Relaxed structures from a DFT study of these cases:
- C on O's site with added H near the interface of amorphous HfO2 on amorphous InGaZn4O7
- C on O's site near the interface of amorphous HfO2 on amorphous InGaZn4O7

They can include metastable forms and reference structures, such as a clean host or a free molecule. Learned potentials proposed many of the starting structures, and made any amorphous part.

A periodic cell (CGa11Hf40In11O156Zn44, charge +3, net moment 1 μB), relaxed in HSE06:
263
Lattice="11 0 0 0 11 0 0 0 26.5684" pbc="T T T"
O 4.396 8.534 0.18
O 10.964 7.072 0.521
O 2.968 6.415 0.647
In 1.475 2.47 0.843
O 9.738 9.454 0.827
O 6.757 8.915 0.974
Zn 0.191 10.737 1.04
Zn 7.352 7.062 1.11
O 6.182 5.508 1.3
Zn 5.918 1.744 1.462
O 1.297 4.426 1.474
Zn 2.871 8.303 1.486
O 1.878 9.905 1.484
O 5.165 10.935 1.53
In 8.002 10.445 1.565
O 10.874 1.533 1.988
Zn 4.443 5.98 1.995
Zn 3.319 0.015 2.18
O 7.846 1.386 2.206
Zn 10.184 7.871 2.17
O 2.635 1.822 2.453
O 5.412 3.188 2.601
Zn 5.532 9.1 2.572
Ga 9.309 2.322 2.728
O 8.898 4.082 2.67
Zn 6.924 4.333 2.69
O 8.444 7.205 2.779
O 4.231 7.748 2.923
Zn 1.492 5.133 3.217
O 3.47 5.356 3.606
O 7.048 9.938 3.598
Zn 0.984 1.794 3.692
In 3.735 3.159 3.727
O 0.112 6.463 3.663
O 10.241 9.13 3.918
O 3.973 10.527 4.032
In 9.046 5.659 4.112
O 1.722 3.462 4.423
Zn 8.207 8.621 4.401
Zn 5.758 0.153 4.458
O 9.939 1.841 4.469
O 7.095 4.854 4.613
Ga 3.57 6.985 4.639
O 2.163 8.329 4.582
Zn 10.111 10.909 4.701
Ga 0.387 7.915 4.777
O 5.022 2.018 5.043
O 1.256 0.276 5.082
Ga 2.706 9.995 5.178
Zn 6.357 3.333 5.457
O 8.256 7.173 5.682
O 4.99 7.347 5.796
Zn 1.001 4.628 5.859
O 10.005 4.925 5.869
Zn 9.528 3.014 6.06
O 2.332 6.043 6.119
Zn 6.512 6.125 6.052
O 8.882 10.431 6.118
O 5.946 10.777 6.473
Ga 1.176 1.33 6.617
O 0.06 7.928 6.594
O 7.737 2.389 6.745
Zn 4.651 1.322 6.791
Ga 7.638 0.478 6.945
O 0.41 2.946 6.908
O 5.366 4.478 6.86
Zn 5.242 8.92 6.902
O 3.191 9.488 6.926
Zn 3.721 5.341 7.309
In 9.429 6.537 7.324
O 2.83 1.145 7.409
Zn 10.111 9.549 7.355
Zn 1.872 7.637 7.546
O 0.193 0.204 7.724
O 7.595 5.573 8.039
In 6.594 3.679 8.398
O 5.215 2.059 8.538
Ga 2.542 10.49 8.472
O 3.381 6.821 8.602
Zn 0.604 3.917 8.657
O 10.761 5.667 8.706
O 7.645 0.205 8.75
O 6.106 8.334 8.752
O 9.318 8.424 8.776
O 2.555 4.123 8.894
O 1.472 9.052 9.01
Zn 3.28 2.353 9.191
Ga 0.171 0.979 9.399
Zn 5.713 0.453 9.475
Zn 4.225 8.336 9.518
O 4.089 10.302 9.622
In 6.761 6.472 9.732
O 1.958 0.827 9.829
O 10.614 2.652 9.756
In 7.673 9.354 9.913
O 5.356 4.922 10.099
In 3.288 5.521 10.295
In 10.823 9.018 10.305
O 10.001 0.028 10.4
Zn 8.282 1.36 10.382
O 7.421 3.127 10.372
Ga 10.342 5.969 10.444
O 8.535 6.111 10.872
O 6.819 0.064 11.078
O 3.95 2.151 11.092
O 0.455 7.224 11.194
O 3.651 7.412 11.227
Zn 5.602 3.272 11.275
O 6.599 7.767 11.415
In 3.193 0.087 11.514
O 9.019 8.999 11.527
Zn 8.521 4.282 11.583
Zn 10.845 2.68 11.693
O 10.58 4.608 11.689
Zn 2.051 8.173 12.072
O 1.469 10.035 12.076
O 2.588 4.922 12.205
Zn 9.352 10.76 12.33
O 9.172 1.762 12.409
Zn 2.774 2.961 12.41
Ga 5.053 7.842 12.381
O 4.475 9.564 12.541
Zn 8.327 7.513 12.593
Zn 5.837 10.901 12.681
O 1.116 2.019 12.974
Zn 0.669 5.705 12.977
O 5.579 3.501 13.21
O 4.208 0.9 13.473
O 8.257 4.316 13.547
O 5.201 6.561 13.741
O 1.56 7.389 13.769
Zn 0.884 10.909 13.772
Zn 3.502 5.365 13.881
O 7.196 0.193 14.049
Ga 8.577 2.552 13.982
O 9.538 6.712 13.974
O 10.009 9.993 14.005
Zn 6.455 5.016 14.06
Zn 10.756 8.148 14.326
O 7.459 8.465 14.272
O 3.004 3.258 14.424
O 0.235 4.709 14.604
Hf 4.813 2.438 14.742
C 7.274 1.323 14.779
Hf 0.947 2.842 14.941
Zn 3.891 10.528 14.879
O 2.035 9.934 15.145
O 4.327 8.641 15.17
Hf 9.339 5.156 15.318
Hf 8.355 9.896 15.328
O 9.826 2.811 15.39
O 0.616 0.948 15.497
O 7.181 6.01 15.645
Hf 6.046 7.731 15.554
Hf 2.468 7.89 15.612
O 2.992 5.922 15.668
O 7.676 0.943 16.05
O 5.051 4.021 16.028
O 4.881 0.859 16.129
O 0.527 8.047 16.203
O 7.935 3.849 16.376
O 6.728 9.428 16.572
O 9.722 9.605 16.689
O 1.754 3.307 16.764
Hf 0.905 10.473 16.879
O 9.742 5.989 17.13
Hf 3.301 4.58 17.155
O 5.277 6.787 17.252
Hf 8.845 2.277 17.387
Hf 6.544 4.925 17.434
O 2.696 8.699 17.494
Hf 6.004 0.113 17.6
Hf 10.319 7.779 17.78
O 2.041 0.695 17.898
O 10.406 0.907 17.97
O 10.243 3.446 18.315
O 2.859 6.089 18.4
Hf 1.01 2.261 18.461
O 4.892 4.239 18.481
O 7.793 0.62 18.565
Hf 4.07 7.761 18.574
O 7.638 3.305 18.723
O 0.235 9.513 18.721
O 4.941 9.823 18.704
O 7.584 5.993 18.839
O 8.725 8.595 18.8
O 5.291 1.487 19.15
O 2.376 3.729 19.17
Hf 9.121 4.804 19.441
O 0.487 7.043 19.361
Hf 9.477 10.539 19.459
O 5.637 7.489 19.921
Hf 4.242 3.205 20.095
Hf 1.809 5.562 20.153
Hf 7.682 7.71 20.274
Hf 1.16 8.786 20.393
O 2.515 10.287 20.405
Hf 4.465 10.907 20.377
O 0.848 1.919 20.453
Hf 7.277 1.998 20.498
O 2.943 7.558 20.484
O 9.17 1.243 20.62
O 10.938 4.646 20.646
O 9.006 6.392 20.926
O 8.591 3.702 21.001
O 3.503 1.554 21.136
O 5.917 3.437 21.11
O 8.575 9.491 21.082
O 10.988 10.362 21.054
O 6.321 0.311 21.211
O 3.545 4.895 21.173
Hf 10.324 2.696 21.553
Hf 1.732 0.613 21.832
Hf 4.789 7.438 21.76
O 4.667 9.504 21.882
O 0.024 7.972 22.039
O 6.772 8.114 22.19
O 1.418 5.924 22.271
Hf 10.187 5.877 22.528
O 5.862 5.908 22.604
O 7.514 2.231 22.711
Hf 9.873 9.761 22.761
O 10.953 1.176 22.863
O 1.769 3.233 22.916
O 1.813 9.662 22.917
Hf 6.432 10.114 22.852
Hf 6.614 4.04 22.999
O 10.357 3.912 23.192
Hf 2.992 4.664 23.152
O 3.557 7.164 23.334
O 8.308 5.431 23.485
Hf 1.544 7.674 23.484
O 8.272 10.759 23.517
O 4.663 3.496 23.651
O 8.926 8.136 23.703
O 2.418 0.966 23.768
Hf 7.142 7.069 24.084
O 5.701 0.511 24.201
Hf 0.605 2.421 24.481
O 10.976 6.652 24.461
O 5.967 8.802 24.528
O 10.883 9.561 24.613
Hf 7.783 1.426 24.658
Hf 4.095 1.876 24.879
Zn 9.204 4.055 24.927
O 2.457 5.639 24.862
O 9.594 2.001 24.999
O 7.27 3.512 24.971
Hf 1.907 10.394 24.973
O 5.627 6.048 25.212
O 2.222 8.384 25.259
Hf 3.94 7.102 25.484
O 2.44 2.869 25.593
Hf 9.89 8.071 25.629
O 0.025 4.019 25.75
O 3.688 0.004 25.77
O 8.192 7.056 25.895
O 0.856 0.823 26.007
Hf 5.539 10.103 26.149
O 7.3 0.25 26.26
Zn 5.965 4.361 26.256
O 5.206 2.539 26.357
Hf 1.117 5.586 26.423

A periodic cell (CGa11Hf40In11O156Zn44, charge +2), relaxed in HSE06:
263
Lattice="11 0 0 0 11 0 0 0 26.5684" pbc="T T T"
O 4.392 8.539 0.182
O 10.963 7.071 0.519
O 2.966 6.42 0.649
In 1.471 2.466 0.843
O 9.736 9.452 0.824
O 6.758 8.911 0.967
Zn 0.193 10.732 1.037
Zn 7.355 7.056 1.108
O 6.183 5.503 1.302
Zn 5.919 1.74 1.453
O 1.296 4.425 1.469
Zn 2.87 8.302 1.492
O 1.874 9.902 1.504
O 5.163 10.931 1.526
In 8.001 10.442 1.563
O 10.873 1.531 1.99
Zn 4.444 5.983 1.994
Zn 3.32 0.013 2.183
O 7.847 1.383 2.208
Zn 10.182 7.869 2.17
O 2.634 1.82 2.453
O 5.409 3.181 2.593
Zn 5.535 9.095 2.566
Ga 9.308 2.317 2.738
O 8.895 4.077 2.68
Zn 6.919 4.327 2.697
O 8.443 7.204 2.779
O 4.232 7.747 2.926
Zn 1.493 5.134 3.212
O 3.473 5.355 3.604
O 7.048 9.935 3.594
Zn 0.985 1.79 3.695
In 3.738 3.158 3.728
O 0.114 6.463 3.662
O 10.243 9.129 3.917
O 3.972 10.532 4.034
In 9.038 5.664 4.119
O 1.722 3.464 4.415
Zn 8.213 8.636 4.424
Zn 5.76 0.151 4.459
O 9.942 1.836 4.476
O 7.087 4.853 4.617
O 2.166 8.329 4.583
Ga 3.571 6.979 4.65
Zn 10.119 10.904 4.72
Ga 0.39 7.914 4.777
O 5.023 2.021 5.045
O 1.256 0.274 5.087
Ga 2.71 9.994 5.183
Zn 6.362 3.331 5.477
O 8.257 7.173 5.685
O 4.999 7.35 5.792
Zn 1.002 4.635 5.853
O 10.004 4.929 5.869
Zn 9.532 3.018 6.07
O 2.339 6.041 6.116
Zn 6.511 6.121 6.068
O 8.874 10.403 6.117
O 5.951 10.775 6.466
Ga 1.171 1.335 6.622
O 0.059 7.928 6.592
O 7.743 2.382 6.74
Zn 4.653 1.315 6.793
Ga 7.645 0.471 6.948
O 0.423 2.963 6.901
O 5.362 4.479 6.868
Zn 5.248 8.918 6.91
O 3.205 9.488 6.925
Zn 3.705 5.324 7.332
In 9.431 6.546 7.335
O 2.827 1.137 7.401
Zn 10.124 9.553 7.383
Zn 1.858 7.638 7.566
O 0.136 0.251 7.712
O 7.596 5.573 8.033
In 6.578 3.685 8.422
O 5.211 2.054 8.534
Ga 2.557 10.49 8.475
O 3.365 6.825 8.611
Zn 0.618 3.929 8.657
O 10.772 5.677 8.705
O 6.114 8.328 8.749
O 7.643 0.21 8.752
O 9.322 8.425 8.791
O 2.577 4.125 8.879
O 1.429 9.089 8.97
Zn 3.282 2.349 9.207
Ga 0.167 0.989 9.405
Zn 5.715 0.464 9.499
Zn 4.244 8.327 9.523
O 4.093 10.294 9.616
In 6.785 6.471 9.741
O 1.961 0.828 9.822
O 10.642 2.671 9.761
In 7.68 9.362 9.919
O 5.365 4.924 10.082
In 3.295 5.513 10.307
O 9.992 0.047 10.409
Zn 8.284 1.365 10.407
O 7.419 3.132 10.384
In 10.836 9.06 10.354
Ga 10.362 5.984 10.451
O 8.553 6.098 10.875
O 6.817 0.057 11.085
O 3.972 2.136 11.092
O 0.482 7.244 11.166
O 3.664 7.405 11.227
Zn 5.611 3.292 11.307
O 6.61 7.766 11.412
In 3.209 0.083 11.522
O 9.016 9.017 11.544
Zn 8.563 4.267 11.603
Zn 10.877 2.687 11.702
O 10.626 4.622 11.689
O 1.472 10.022 12.043
Zn 2.066 8.164 12.079
O 2.619 4.899 12.21
O 9.197 1.804 12.394
Ga 5.063 7.841 12.383
Zn 9.25 10.791 12.377
Zn 2.835 2.923 12.469
O 4.482 9.565 12.507
Zn 8.327 7.531 12.613
Zn 5.866 10.867 12.736
O 1.137 1.987 12.972
Zn 0.762 5.67 12.979
O 5.473 3.609 13.214
O 4.209 0.895 13.489
O 8.285 4.316 13.554
O 5.237 6.576 13.741
Zn 0.863 10.918 13.743
O 1.531 7.395 13.764
Zn 3.628 5.229 13.898
O 7.275 0.218 13.978
Ga 8.566 2.521 14.015
Zn 6.504 5.026 14.045
O 9.514 6.725 13.997
O 10.014 10.003 14.008
Zn 10.734 8.161 14.322
O 7.445 8.509 14.262
O 3.005 3.252 14.454
O 0.248 4.708 14.597
C 7.131 1.442 14.736
Hf 4.919 2.366 14.786
Hf 0.972 2.843 14.94
Zn 3.856 10.539 14.912
O 4.318 8.643 15.147
O 2.01 9.922 15.12
Hf 9.357 5.15 15.312
Hf 8.318 9.974 15.314
O 9.847 2.822 15.42
O 0.618 0.952 15.495
Hf 6.049 7.742 15.535
O 3.017 5.915 15.643
O 7.18 6.025 15.646
Hf 2.466 7.875 15.585
O 5.065 3.996 16.041
O 7.593 0.981 16.076
O 4.781 0.832 16.194
O 0.525 8.057 16.203
O 7.952 3.882 16.384
O 6.718 9.434 16.572
O 9.71 9.636 16.681
O 1.737 3.313 16.783
Hf 0.874 10.465 16.849
Hf 3.303 4.569 17.126
O 9.752 5.984 17.143
O 5.277 6.793 17.242
Hf 8.825 2.267 17.349
Hf 6.536 4.932 17.421
O 2.704 8.686 17.471
Hf 6.008 0.115 17.585
Hf 10.306 7.787 17.765
O 2.008 0.677 17.898
O 10.384 0.907 17.976
O 10.231 3.433 18.328
O 2.855 6.077 18.384
Hf 0.996 2.252 18.455
O 4.882 4.249 18.482
O 7.785 0.613 18.592
Hf 4.068 7.756 18.556
O 7.624 3.297 18.71
O 0.226 9.508 18.714
O 4.946 9.815 18.71
O 7.579 5.994 18.835
O 8.714 8.599 18.798
O 5.29 1.491 19.157
O 2.366 3.718 19.186
Hf 9.116 4.797 19.416
O 0.481 7.04 19.351
Hf 9.466 10.542 19.442
O 5.633 7.474 19.918
Hf 4.237 3.203 20.083
Hf 1.811 5.559 20.136
Hf 7.676 7.703 20.264
Hf 1.152 8.78 20.378
O 2.512 10.277 20.401
Hf 4.464 10.902 20.369
O 0.836 1.917 20.457
Hf 7.27 1.993 20.472
O 2.936 7.553 20.473
O 9.157 1.226 20.638
O 10.928 4.65 20.653
O 9.002 6.388 20.916
O 8.578 3.699 20.988
O 3.492 1.549 21.128
O 5.911 3.426 21.111
O 8.562 9.485 21.088
O 10.985 10.357 21.05
O 6.311 0.314 21.217
O 3.552 4.908 21.165
Hf 10.304 2.683 21.544
Hf 4.782 7.431 21.749
Hf 1.727 0.606 21.818
O 4.667 9.495 21.877
O 0.014 7.969 22.035
O 6.766 8.101 22.187
O 1.419 5.927 22.265
Hf 10.198 5.86 22.496
O 5.848 5.901 22.613
O 7.522 2.228 22.714
Hf 9.863 9.758 22.749
Hf 6.437 10.106 22.841
O 10.956 1.178 22.862
O 1.789 3.253 22.939
O 1.814 9.66 22.915
Hf 6.624 4.034 22.984
Hf 3.014 4.682 23.146
O 10.358 3.9 23.185
O 3.549 7.161 23.33
O 8.31 5.431 23.469
Hf 1.534 7.674 23.478
O 8.271 10.76 23.519
O 4.671 3.494 23.651
O 8.91 8.148 23.712
O 2.415 0.968 23.759
Hf 7.138 7.061 24.079
O 5.7 0.502 24.199
Hf 0.61 2.425 24.473
O 10.973 6.649 24.457
O 5.961 8.796 24.527
O 10.883 9.553 24.605
Hf 7.783 1.427 24.654
Hf 4.093 1.875 24.869
Zn 9.206 4.058 24.916
O 2.464 5.636 24.866
O 9.594 2.002 24.998
O 7.273 3.519 24.967
Hf 1.902 10.394 24.96
O 5.621 6.052 25.22
O 2.219 8.385 25.255
Hf 3.936 7.108 25.482
O 2.442 2.857 25.603
Hf 9.886 8.065 25.621
O 0.027 4.02 25.745
O 3.684 0 25.762
O 8.193 7.04 25.893
O 0.853 0.816 26.005
Hf 5.537 10.103 26.139
Zn 5.965 4.359 26.25
O 7.296 0.252 26.261
O 5.21 2.533 26.347
Hf 1.117 5.587 26.418

A periodic cell (CGa11Hf40In11O156Zn44, charge +1, net moment 1 μB), relaxed in HSE06:
263
Lattice="11 0 0 0 11 0 0 0 26.5684" pbc="T T T"
O 4.395 8.587 0.183
O 10.945 7.095 0.522
O 2.95 6.47 0.679
In 1.484 2.479 0.837
O 9.739 9.482 0.826
O 6.778 8.94 0.936
Zn 0.208 10.75 1.041
Zn 7.351 7.074 1.1
O 6.181 5.515 1.3
Zn 5.91 1.766 1.422
O 1.291 4.441 1.468
Zn 2.875 8.342 1.505
In 8.005 10.484 1.54
O 5.162 10.957 1.497
O 1.875 9.933 1.577
O 10.888 1.557 1.999
Zn 4.45 6.021 1.991
Zn 3.339 0.048 2.201
O 7.856 1.418 2.2
Zn 10.188 7.902 2.164
O 2.648 1.853 2.462
Zn 5.543 9.142 2.53
O 5.424 3.191 2.595
Ga 9.322 2.347 2.732
O 8.906 4.107 2.678
Zn 6.927 4.347 2.698
O 8.45 7.224 2.77
O 4.258 7.784 2.928
Zn 1.516 5.167 3.2
O 3.493 5.389 3.613
O 7.064 9.965 3.577
Zn 1.001 1.823 3.701
In 3.76 3.183 3.738
O 0.138 6.501 3.658
O 10.252 9.167 3.92
O 4.009 10.569 4.045
In 9.057 5.687 4.117
O 1.743 3.504 4.413
Zn 8.211 8.639 4.38
Zn 5.798 0.179 4.479
O 9.956 1.875 4.477
O 7.104 4.874 4.622
O 2.199 8.36 4.608
Ga 3.612 7.014 4.655
Zn 10.115 10.943 4.717
Ga 0.413 7.957 4.768
O 1.283 0.304 5.094
O 5.046 2.052 5.066
Ga 2.746 10.032 5.196
Zn 6.384 3.36 5.497
O 8.288 7.2 5.663
O 5.045 7.383 5.783
Zn 1.033 4.676 5.851
O 10.035 4.959 5.863
Zn 9.567 3.047 6.085
Zn 6.538 6.139 6.089
O 8.895 10.48 6.145
O 2.379 6.075 6.152
O 5.999 10.818 6.481
Ga 1.206 1.36 6.633
O 0.091 7.965 6.583
Zn 4.699 1.344 6.826
O 7.775 2.426 6.781
O 0.466 2.997 6.895
O 5.38 4.484 6.894
Zn 5.295 8.95 6.909
O 3.268 9.526 6.933
Ga 7.67 0.518 7.015
In 9.457 6.587 7.323
Zn 10.162 9.598 7.348
O 2.865 1.162 7.405
Zn 3.713 5.304 7.383
Zn 1.935 7.676 7.541
O 0.16 0.295 7.724
O 7.606 5.606 7.99
In 6.618 3.698 8.44
Ga 2.629 10.523 8.503
O 5.248 2.064 8.577
Zn 0.686 3.978 8.645
O 3.434 6.862 8.648
O 10.777 5.693 8.699
O 6.153 8.368 8.701
O 9.327 8.463 8.736
O 7.654 0.264 8.831
O 2.64 4.172 8.873
O 1.492 9.11 8.929
Zn 3.308 2.382 9.236
Ga 0.251 1.031 9.421
Zn 5.754 0.532 9.645
Zn 4.318 8.359 9.562
In 6.777 6.506 9.692
O 4.165 10.313 9.664
O 2.035 0.835 9.834
O 10.737 2.719 9.755
In 7.685 9.396 9.935
O 5.395 4.954 10.111
In 10.851 9.049 10.235
In 3.346 5.599 10.343
O 10.124 0.053 10.427
O 7.418 3.158 10.403
Ga 10.359 6.005 10.443
Zn 8.26 1.364 10.54
O 8.534 6.136 10.812
O 3.983 2.147 11.11
O 0.499 7.282 11.092
O 6.859 0.032 11.228
Zn 5.598 3.27 11.299
O 3.71 7.565 11.31
O 6.577 7.847 11.325
O 9.076 9.054 11.488
In 3.373 0.072 11.581
Zn 10.79 2.75 11.688
Zn 8.486 4.363 11.659
O 10.555 4.674 11.719
O 2.67 4.883 12.136
Zn 2.008 8.145 12.108
O 1.594 10.053 12.126
O 9.163 1.762 12.338
Zn 2.717 2.941 12.437
Zn 9.59 10.787 12.367
Zn 8.265 7.633 12.526
Ga 5.137 7.97 12.48
O 4.733 9.77 12.757
O 0.992 2.167 13.037
Zn 6.503 10.622 13.138
O 5.472 3.317 13.244
Zn 0.298 5.748 13.181
O 3.481 0.968 13.571
O 8.181 4.244 13.576
O 5.195 6.508 13.657
O 9.565 6.777 13.709
Zn 1.353 0.165 13.784
Zn 3.394 5.458 13.831
O 1.504 7.286 13.775
Ga 8.455 2.431 13.967
Zn 6.34 4.881 13.962
O 7.117 8.679 13.984
O 9.886 9.975 14.062
Zn 10.757 8.261 14.239
O 2.842 3.417 14.49
C 7.253 0.973 14.553
Hf 4.527 2.362 14.728
Zn 3.972 10.366 14.724
O 10.879 4.715 14.817
Hf 0.774 2.902 15.017
O 4.283 8.469 15.149
O 2.065 9.855 15.154
O 9.737 2.308 15.339
Hf 8.38 9.741 15.441
Hf 9.113 5.628 15.454
Hf 6.056 7.673 15.542
O 0.878 0.981 15.564
O 6.968 5.844 15.556
O 2.966 5.903 15.674
Hf 2.4 7.854 15.656
O 7.527 0.771 15.909
O 4.761 0.764 16.028
O 8.676 7.75 16.017
O 4.983 3.839 16.086
O 0.443 8.114 16.144
O 8.198 4.007 16.403
O 6.566 9.416 16.53
O 1.655 3.341 16.835
O 9.772 9.961 16.81
Hf 0.967 10.474 16.9
Hf 3.25 4.555 17.14
Hf 8.847 2.209 17.221
O 5.25 6.764 17.247
Hf 6.514 4.758 17.441
O 9.891 5.912 17.36
Hf 5.912 0.088 17.518
O 2.634 8.692 17.514
Hf 10.089 7.909 17.598
O 2.002 0.701 18.04
O 10.379 0.952 18.081
O 7.257 2.985 18.337
O 10.169 3.399 18.274
O 2.814 6.083 18.387
O 7.715 0.495 18.483
Hf 0.939 2.274 18.539
O 4.806 4.253 18.525
Hf 4.061 7.737 18.548
O 0.176 9.433 18.689
O 4.884 9.798 18.703
O 7.581 5.868 18.804
O 8.604 8.636 18.826
O 5.168 1.456 19.117
O 2.305 3.734 19.256
Hf 9.405 5.036 19.269
O 0.381 6.962 19.41
Hf 9.409 10.541 19.368
O 5.601 7.423 19.916
Hf 4.172 3.208 20.117
Hf 7.191 1.99 20.195
Hf 1.792 5.588 20.16
Hf 7.627 7.682 20.287
Hf 1.078 8.737 20.346
O 2.44 10.255 20.424
Hf 4.384 10.903 20.357
O 0.646 1.965 20.538
O 8.538 3.653 20.512
O 2.9 7.554 20.471
O 8.991 1.121 20.595
O 10.908 4.665 20.716
O 8.989 6.413 20.925
O 10.916 10.335 21.009
O 3.382 1.554 21.103
O 5.897 3.333 21.112
O 6.236 0.401 21.203
O 3.566 4.944 21.186
O 8.437 9.486 21.153
Hf 9.986 2.652 21.566
Hf 4.739 7.419 21.747
Hf 1.612 0.623 21.781
O 4.679 9.484 21.837
O 10.969 7.986 22.054
O 6.719 8.055 22.185
O 1.421 5.969 22.287
Hf 10.212 5.868 22.473
O 5.807 5.877 22.633
O 7.889 2.437 22.666
Hf 9.842 9.803 22.741
Hf 6.499 10.115 22.732
O 10.862 1.135 22.893
Hf 6.619 4.032 22.937
O 1.766 9.686 22.921
O 1.808 3.329 23.011
O 10.32 3.9 23.162
Hf 3.038 4.735 23.174
O 8.297 5.46 23.426
O 3.528 7.199 23.351
Hf 1.5 7.715 23.488
O 8.271 10.834 23.501
O 4.677 3.496 23.625
O 2.352 1.008 23.726
O 8.845 8.224 23.753
O 5.744 0.58 24.116
Hf 7.115 7.07 24.087
Hf 0.595 2.446 24.446
O 10.948 6.676 24.461
O 5.98 8.848 24.497
Hf 7.8 1.466 24.634
O 10.865 9.561 24.604
Hf 4.083 1.886 24.823
O 7.225 3.543 24.931
Zn 9.186 4.084 24.885
O 2.466 5.662 24.904
Hf 1.877 10.426 24.928
O 9.585 2.047 25.07
O 5.59 6.1 25.242
O 2.197 8.422 25.266
Hf 3.907 7.153 25.5
O 2.437 2.849 25.604
Hf 9.858 8.086 25.615
O 3.699 0 25.68
O 0.026 4.059 25.718
O 8.188 7.009 25.892
O 0.85 0.824 26.013
Hf 5.553 10.13 26.087
O 7.292 0.3 26.247
Zn 5.934 4.38 26.229
O 5.173 2.554 26.328
Hf 1.095 5.609 26.422
